Computed values

trigonal intermetallic AgNi₃Cu₂ [P3̄m1] was studied in r2SCAN+rVV10, where its volume equals 12 Å³ per atom. Within HSE06, orthorhombic ordered Hg₀.₇₅Zn₀.₂₅S [Amm2] is found to have a calculated band gap of 1.0 eV.